Simulation summary

Compound & Symmetry & System & Theory & Remark & Result \\
\hline
Ti$_{3}$W$_{3}$Al$_{2}$(10-10) surface & R32 & film 4.1 angstroms in thickness & r2SCAN+SOC & - & mean density of states in a window of roughly ±0.2 eV centred on E$_{F}$ 0.861 states/eV per atom \\
IrPd$_{5}$ & P-6m2 & - & r2SCAN+SOC & - & mean density of states in a window of roughly ±0.2 eV centred on E$_{F}$ 1.806 states/eV per atom \\
Fe$_{2}$C (diiron carbide) & - & (010)-oriented slab, ~10 Å thick, outermost Fe replaced by Cr & r²SCAN & - & mean density of states in a window of roughly ±0.2 eV centred on E$_{F}$ 0.508 states/eV per atom; spin polarization near E$_{F}$ -20.76 %; largest on-site spin moment 3.138 μ_B \\
BaPtGa(0 0 1) surface & P2$_{1}$3 & film 3.4 angstroms in thickness & r²SCAN & doubtful & mean density of states in a window of roughly ±0.2 eV centred on E$_{F}$ 0.647 states/eV per atom \\